Simulation summary

ωB97M-V//ωB97X-D3(BJ) gives the gas-phase dissociative electron attachment e⁻ + RhCp(vtms)(CO) → RhCp(CO)⁻ + SiMe3(vinyl) (vtms: vinyltrimethylsilane) (remark: not checked against measurements) a thermochemical threshold at 0 K of 0.53 eV.

r2SCAN+rVV10 gives Li at an interstitial site in cristobalite-like germanium diselenide in I-42d, #122 a nearest-neighbour distance dNN of Li (neighbour: Se), charge +1 of 2.56 Å.

RPBE//rev-vdW-DF2 predicts that cyclo-CCH2CHCHCCH2CHCH_ads at the Rh(100) surface (remark: the same calculation in rev-vdW-DF2 missed its lab check) has an E_f (vs. CH4(g), H2(g)) of 9.72 eV.

rev-vdW-DF2 predicts that atomic Cl adsorbed on Al-terminated θ-CuAl2(001) precovered with 19.2 H per nm² (1.46 nm² cell) (remark: this method missed its lab check on clean surfaces; the surface itself rearranges) has an adsorption energy E_ads (negative = bound) of -3.68 eV and a ΔΔE_ads vs. clean surface (positive = weaker binding) of 0.22 eV.

RPBE//rev-vdW-DF2 predicts that SiHI2 adsorbed on Si-terminated Mo3Si(110) precovered with 3.7 PF3 per nm² (1.35 nm² cell) (remark: the same calculation in rev-vdW-DF2 missed its lab check on clean surfaces; the layer rearranges into a higher form than its reference, and a lower one may exist; an adsorbed state may be short-lived) has an energy of formation from HI(g), SiH4(g) and H2(g) of -0.64 eV and a ΔΔE_ads vs. clean surface (positive = weaker binding) of 1.47 eV.

optB88-vdW//rev-vdW-DF2 gives MoH2Cp2 adsorbed on Mo(110) precovered with 1.1 (Cp) per nm² (1.75 nm² cell) (remark: the same calculation in rev-vdW-DF2 missed its lab check on clean surfaces; an adsorbate's ring lies on the surface, and has nearly left its metal; it may split as it lands; an adsorbed state may be short-lived) a ΔΔE_ads vs. clean surface (positive = weaker binding) of 0.29 eV.

optB86b-vdW gives AbbA/CaaC/AccA/CbbC-stacked 4-layer GaS (sites lettered from the bottom, anions in capitals) (remark: not checked against measurements) an energy of the valence band top measured from the vacuum level above of -5.911 eV and a conduction band minimum relative to the top vacuum level of -4.114 eV.

DFT (r2SCAN) predicts that the recoil ejection of Hf from the surface of S-substituted reconstructed clean monoclinic HfO2(001), with 2.8 S per nm² on O sites (kick along the outward normal to the Hf atom, which has 4 Hf-O and 2 Hf-S bonds to the surface and lies 1.16 Å below the highest atom, 1.06 nm² cell at 0 K) (remark: not checked against measurements) has a ΔE for removal of neutral Hf to infinity (all atoms frozen) of 21.90 eV.

RPBE gives an ordered alloy with S on 1 of 16 W sites in W in Im-3m (neutral W15S cell of symmetry P4mm, in tension along [100], other stresses relaxed) (remark: the cell distorts with no load, and only one orientation of that was followed) a true stress at 1% tensile strain of 3.10 GPa, a true stress at 2.5% tensile strain of 7.35 GPa, a true stress at 5% tensile strain of 13.3 GPa, a true stress at 7.5% tensile strain of 17.8 GPa, a true stress at 8.8% tensile strain of 19.2 GPa and a true stress at 10% tensile strain of 20.1 GPa.

hybrid DFT (HSE06) gives a Ca–Ge defect pair (Ca_Al–Ge_Al) in α-alumina in R-3c, #167 (charge -1, spin 1/2, about C3 symmetry, nucleus: O with 2 Al at 1.82 to 1.84 Å, 1 Ge at 2.02 Å and 1 Ca at 2.29 Å, 2.02 Å from the atom with the most spin, mean of 3 alike) (remark: this charge is never the stable one) an isotropic ¹⁷O HFCC of -62.3 MHz, a ¹⁷O anisotropic hfi parameter (A∥ − a)/2 of -10.5 MHz, a CQ(¹⁷O) of 3.97 MHz, an EFG asymmetry (Vxx − Vyy)/Vzz of 0.56, a ∫(ρ↑ − ρ↓) dV over the atom's Voronoi cell of 0.062 electrons and a s contribution to the site's PAW-sphere spin magnetisation of 0.007 electrons.

rev-vdW-DF2 predicts that MeCpH adsorbed on Si-terminated ZrSi2(021) (axes c < a < b) (MeCpH: 1-methylcyclopentadiene) (remark: this method missed its lab check on binding energies) has a ΔG_ads (harmonic approximation, 200 °C, 10 Pa) of -0.06 eV, a ΔG_ads (harmonic approximation, 300 °C, 10 Pa) of 0.24 eV and a ΔG_ads (harmonic approximation, 400 °C, 10 Pa) of 0.53 eV.

hybrid DFT (HSE06) predicts that a Pt–Zn defect pair (Pt_Si–Zn_Si) in silicon-I (in its lowest form at each charge) has a change in defect formation energy at -1.5% volumetric strain under hydrostatic deformation, charge state 0 of -23 meV, a change in defect formation energy at +1.5% volumetric strain under hydrostatic deformation, charge state 0 of 14 meV, a formation energy relative to the unstrained crystal at -2% biaxial strain in the (001) plane, most stable orientation, defect charge 0 of -85 meV, a formation energy relative to the unstrained crystal at +2% biaxial strain in the (001) plane, most stable orientation, defect charge 0 of -8 meV, a formation enthalpy change of the defect in charge state 0 with uniaxial loading along [110] to -1% strain, preferred orientation of -34 meV and a formation enthalpy change of the defect in charge state 0 with uniaxial loading along [110] to +1% strain, preferred orientation of -15 meV.

rev-vdW-DF2 predicts that the band of the Si-O stretch of OH bonded to Hf and Si (one mode per cell) at the reacting site before the step O-H* + (O)2HfCl2* → (O)3HfCl* + HCl (earlier: HfCl4 binds at O-H and loses Cl as HCl, then the grafted group loses Cl as HCl to another O-H) on amorphous SiO2 with a surface OH density of 4.1 nm⁻² (1.5 nm² cell) (remark: one small patch, and a learned potential made the glass) has a mean bond distance of the stretching bonds of 1.696 Å.

r2SCAN on r2SCAN+rVV10 geometries gives a Cl atom (bonded to Hf, and to La of the surface; one of 2 alike) of intact adsorbed HfCl4 on pristine (0001) facet of hexagonal-phase La2O3 (coverage 0.83 per nm²) (remark: a little less sure, as it converged slowly) a Q_Bader of Cl (final state, incl. core-hole charge) of 0.05 e and a Bader electrons gained by the adsorbate upon core-hole creation (overestimates the charge transfer) of 0.15.

B3LYP-D4/C-PCM gives the In(OH)2(H2O)-AsH2 + H2O2 intermediate of aqueous In-As bond oxidation (cluster model of InAs) (6 further explicit waters, etchant at 1 mol/L, multistep oxidation; at this point: with the bond whole and a new group other than water on the metal) a length of the In–As bond to the leaving group of 2.592 Å.

DFT (r2SCAN) predicts that Nb-doped MgZnO2 (Pmc2₁), 6.25% Nb_Mg, 1.3×10²¹ cm⁻³ (ordered alloy, periodic array of neutral dopants, at the undoped r2SCAN lattice, no spin-orbit coupling) (remark: the same calculation in HSE06 missed its lab check) has a rigid-band optical effective mass of the undoped host along the a axis at the same electron density of 0.496 m_0, a conductivity effective mass along b for the undoped host with rigid bands filled to the same electron concentration of 0.516 m_0 and a m*_opt ∥ c (undoped host, rigid bands, same n) of 0.505 m_0.